Simulation summary

Crystal	System	Functional	Remark	Result
I4/mmm TaNi2(112) covered by P2_1/m Nb2Se3(10-1)	-	r²SCAN+rVV10	-	work of separation W_sep 1.71 J m-2; minimum atom–atom distance between film and substrate 2.22 angstrom; V_CPD 0.97 eV
P6_3mc ZnO(11-20) covered by P6/mmm YSi2(10-11)	-	r²SCAN+rVV10	-	minimum atom–atom distance between film and substrate 1.73 angstrom; interface dipole potential step ΔV -0.44 eV
Mo0.75W0.25S2/HfS2 van der Waals heterostructure	-	HSE06 with r²SCAN's spin-orbit shift	-	calculated band gap of HfS2 2.007 eV; calculated band gap of Mo0.75W0.25S2 2.064 eV
P6_3/mmc BN(0001) on a F-43m BP(111)B substrate	-	r²SCAN+rVV10 with HSE06 band edges	-	valence-band edge of BN above that of BP -0.97 eV; conduction-band edge of BN above that of BP 2.60 eV
YGa2/O-terminated diamond(110) Schottky contact	-	r²SCAN with HSE06 band edges	this method failed its lab check	electron Schottky barrier 4.06 eV; hole Schottky barrier 1.23 eV
F-43m HoNiSb(100) covered by P-6m2 WC(10-10)	-	r²SCAN+rVV10	this method failed a lab check: work of separation	work of separation W_sep 3.03 J m-2
P6_3/mmc WS2(0001) on a Pm-3m RbAu(110) substrate	-	r²SCAN+rVV10 with HSE06 band edges	-	valence-band edge of WS2 above that of RbAu -1.75 eV; conduction-band edge of WS2 above that of RbAu -0.43 eV
C49-TiSi2(010)/Si0.5Ge0.5(001) interface with interstitial hydrogen	at a coverage of 1.62 × 10¹⁴ atoms cm⁻²	r²SCAN	an idealized interface; this method failed its lab check	electron SBH 0.40 eV; φB,p 0.19 eV